MnAu₂Sn₆ intermetallic (#71) was studied in MACE-MPA-0 (machine-learned potential) (remark: doubtful: it relaxed to a cell whose proportions differ from the given one's by over 8%), where its lowest zone-center optical phonon frequency (negative if imaginary) equals 33.63 1/cm.

CaLa₄Zn₅ intermetallic (#123) was studied in PBEsol, where its lowest zone-center optical phonon frequency (negative if imaginary) equals 38.73 1/cm.

IrAu₂Zn₅ intermetallic (#139) was studied in PBEsol, where its lowest zone-center optical phonon frequency (negative if imaginary) equals 49.86 1/cm.

SrMnNiGe2 (I-4m2) was studied in r2SCAN, where its lowest zone-center optical phonon frequency (negative if imaginary) equals 81.18 1/cm.